Computed values

crystal & space group & system & functional & remark & result \\
\hline
Ir(acac)2 adsorbed on Al/Ir-terminated IrAl(110) & - & acac: acetylacetonate & RPBE//rev-vdW-DF2 & the same calculation in rev-vdW-DF2 missed its lab check & ΔE$_f$ [Ir(s), CH$_4$(g), H$_2$O(g), H$_2$(g) reference] 14.39 eV \\
Sn solute at the Cu(111)∥bcc-Ta(110) CSL interface & - & Γ = 1/0.78 atoms/nm², 14:10 interface supercell, twisted by 10.2°, Ta lattice strained 3.1% and -2.7% & RPBE & the same calculation in r2SCAN missed its lab check; an idealized interface, with no sites tried inside the Ta; the conductor would break within itself first & free-surface minus interface segregation energy per solute atom (Rice-Wang, negative = embrittling), with the solute on the Cu fracture surface -0.68 eV \\
[In(C$_5$H$_7$O$_2$)(OH)(H$_2$O)$_3$]+ in aqueous media & - & octahedral, singlet, ligand bound by 2 carbonyl O; ligand, in any protonation state: acetylacetonate & B3LYP-D4/C-PCM with no outer waters & - & highest vibrational wavenumber in the harmonic approximation 3811 cm⁻¹ \\
the reaction Ni(iPr-dad)2(g) + 4 SiH3Cl(g) → NiSi2(s) + 4 CH3C(CH2)NH2(g) + 2 SiCl2(g) + 2 C2H4(g) + 4 H2(g) & - & iPr-dad: 1,4-diisopropyl-1,4-diazabutadiene & rev-vdW-DF2 & this method missed its lab check, putting depositions too far uphill & electronic energy of reaction 3.12 eV; free energy of reaction, ΔG$_r$, at 200 °C and a partial pressure of 1 bar for each gas -2.40 eV; free energy of reaction, ΔG$_r$, at 300 °C and a partial pressure of 1 bar for each gas -3.50 eV; free energy of reaction, ΔG$_r$, at 400 °C and a partial pressure of 1 bar for each gas -4.60 eV \\
BaCu & P6$_3$/mmc, #194 & r²SCAN geometry & PBEsol + Boltzmann transport with a constant relaxation time & the same calculation in r2SCAN missed its lab check on Hall coefficients for a constant mean free path; without dispersion, so weakly bound layers or chains may lie too far apart; a component's sign depends on the scattering that is assumed & weak-field ordinary Hall coefficient at 295 K with the magnetic field along the a axis -1.39 ×10⁻¹⁰ m³/C; ordinary Hall coefficient R$_0$ in the low-field limit (T = 295 K, H ∥ c, negative for electrons) -3.17 ×10⁻¹⁰ m³/C; direction-averaged ordinary low-field Hall coefficient R$_H$ at 295 K (negative for electrons) -1.98 ×10⁻¹⁰ m³/C \\
a 4-layer stack of MoSe2 in AbA CaC AbA BcB stacking & - & sites lettered from the bottom, anions in capitals & r2SCAN+rVV10 & not checked against measurements & interlayer binding energy E$_b$ per interface 21.69 meV/Å^2 \\
gas-phase ligand exchange Cu(iPr-amd) + BH3 → CuH + BH2N(C(CH3)(NCH(CH3)2))(CH(CH3)2) & - & iPr-amd: N,N'-diisopropylacetamidinate & ωB97M-V//ωB97X-D3(BJ) & not checked against measurements & relative enthalpy ΔH of the singlet TS in step 2 of 2 at 298 K (separated reactants as zero) -216.0 kJ/mol \\
gas-phase dissociative ionization e⁻ + Hf(NMe2)3(OH) → Hf(NMe2)2(OH) + NMe2⁺ + 2 e⁻ & - & - & B2GP-PLYP-D3(BJ)//ωB97X-D3(BJ) & not checked against measurements; a ground state's spin is unsure; the ion is taken intact, though it has a lower isomer & thermochemical threshold at 0 K 12.98 eV \\
the gas-phase dissociative electron attachment e⁻ + Ti(NHMe)(OMe)3 → Ti(NHMe)(OMe)2 + OCH3⁻ & - & - & ωB97M-V//ωB97X-D3(BJ) & not checked against measurements & thermochemical threshold at 0 K 2.43 eV \\
Pt(CO) on the silicon-terminated PtSi(011) surface, Miller index referred to axes b < a < c & - & - & rev-vdW-DF2 & - & nearest surface Si distance from adsorbate Pt 2.33 Å; shortest bond from adsorbate Pt to surface Pt 2.76 Å; Pt–C bond length in the adsorbate 1.88 Å; C–O bond length in the adsorbate 1.15 Å \\
wz-Ga$_{0.75}$Sc$_{0.25}$N with O impurities on 6.25% of anion lattice sites, compensated by vacancies on 2.08% of cation lattice sites & - & zero stress, one Ga$_{35}$Sc$_{12}$N$_{45}$O$_3$ special quasirandom structure (SQS) & r2SCAN & not checked against measurements & cell length a 3.274 Å; unit-cell edge c 5.205 Å \\
fluorinated (10$\bar{1}$0)-oriented wurtzite ZnO, fluorine areal density 11.9×10¹⁴ cm⁻² & - & ligand transfer F* + HBr → Br* + HF, which hands Br to a top Zn atom (originally bonded to 4 F and 1 O), surface area of 1.34 nm² per cell & HSE06-D3(BJ)//r2SCAN+rVV10 & r2SCAN+rVV10 missed its lab check on barriers; a higher saddle may lie on the way; the saddle covers only a later part of the step; the surface is metastable, as it has a lower form & barrier height measured from the adsorbed state 0.08 eV; saddle-point energy relative to the separated reactants -0.30 eV; overall activation energy with desorption included, taken as the largest climb from any state to a later one 0.17 eV \\
gaseous MgI & - & name: magnesium monoiodide & ωB97M-V//ωB97X-D3(BJ) & not checked against measurements & IP_vert 7.38 eV; AIE 7.36 eV; E(neutral) − E(anion) with both at the neutral equilibrium geometry 1.57 eV; electron affinity (adiabatic) 1.82 eV; negative-ion vertical detachment energy 1.89 eV \\
InGaZnO$_4$ in the amorphous state & - & O atom (bonded to 2 In, 1 Ga and 1 Zn; 2.91 Å from the defect) at interstitial H (charge -1; as H on metal; nearest metals Zn at 1.7 Å, In at 2.1 Å, Zn at 2.9 Å, Ga at 3.0 Å and In at 3.2 Å) & HSE06 on r2SCAN geometries & such values missed their lab check; a learned potential made the glass; usually not the lowest form at this charge; includes a lasting rearrangement of the glass & ¹⁷O quadrupolar coupling constant C_Q -1.50 MHz \\
In-Ga-Zn oxide (amorphous, 2:3:1 metal atomic ratio) & - & interstitial H (charge -1; with two electrons trapped on metals) & r2SCAN & not checked against measurements; a learned potential made the glass; without the cell's charged background, about 0.2 eV higher per unit of positive charge; with the core hole its sign may differ; some sites may ionize in a larger cell; some sites include a lasting rearrangement of the glass; most sites are probably less stable than at charge +1 & initial-state ΔE$_B$(O 1s) (mean for non-hydroxyl O within 4 Å of the defect, referenced to the same atoms in the defect-free cell, averaged over 8 sites) -0.10 eV; minimum over 8 defect sites of the mean initial-state O 1s core-level binding-energy shift of non-hydroxyl O atoms within 4 Å of the defect, relative to the same atoms without the defect -0.28 eV; highest of 8 per-site averages of the initial-state O 1s XPS binding energy shift for non-hydroxyl oxygen within 4 Å of the defect, with respect to the same atoms in its absence 0.00 eV \\
isolated neutral Cl–Sc atom pair & - & collision treated classically, repulsive wall only, lowest state found, as a function of relative translational energy & scalar-relativistic PBE0 & not checked against measurements & elastic momentum-transfer cross section Q$_m$ at 100 eV 3.39 Å²; elastic momentum-transfer cross section Q$_m$ at 300 eV 1.97 Å²; elastic momentum-transfer cross section Q$_m$ at 1000 eV 0.909 Å²; elastic momentum-transfer cross section Q$_m$ at 3000 eV 0.399 Å² \\